First-principles data

| compound | symmetry | system | theory | remark | result |
|---|---|---|---|---|---|
| IrCo$_3$ | P-6m2 | - | PBEsol | not the ground state | net moment 1.22 μB/atom |
| LiTi$_2$PbO$_6$ | C2/c | - | r²SCAN | - | density 4.929 g/cm³; mean distance to the nearest neighbour 1.893 Å; lattice constant a 9.370 Å; lattice constant b 10.41 Å; lattice constant c 6.182 Å; β of the conventional cell 114.9 ° |
| Sc$_4$SbS$_2$ | Cmcm | - | PBEsol | - | volume 19.7 Å³/atom |
| K$_2$PdS$_2$ | Cmc2$_1$ | - | PET-OMAD-S (machine-learned potential) | - | shear modulus (Hill average) 14.44 GPa; Young's modulus (Hill average) 38.01 GPa; energy relative to the Immm structure 17.70 meV/atom; Poisson's ratio (Hill average) 0.316; longitudinal speed of sound in a polycrystal 3.976 km/s; transverse speed of sound in a polycrystal 2.061 km/s |
| C2H8ClN5O | P-1 | -1.5% uniaxial strain along [001] | rVV10 | doubtful | hole mass (harmonic mean over directions) 3.891 m_e |
| Ba$_2$AuCuAs$_2$ | P-6m2 | under 2 GPa | r²SCAN | - | lattice constant a 4.437 Å; lattice constant c 9.013 Å; density 7.403 g/cm³; mean distance to the nearest neighbour 2.839 Å; shortest distance from Ba to its first shell of neighbours 3.394 Å; longest distance from Ba to its first shell of neighbours 3.429 Å |
| PtCo$_3$Ni | R3m | +1.5% strain along [010], no Poisson relaxation | r²SCAN | - | net moment 1.31 μB/atom |
| C$_{16}$H$_{20}$Te$_2$ | P-1 | - | HSE06+D3(BJ) | - | calculated band gap 2.84 eV |